compound  symmetry  theory  cell volume per atom [Å3/atom]
Zr6InC  R-3  GGA-PBEsol  20.3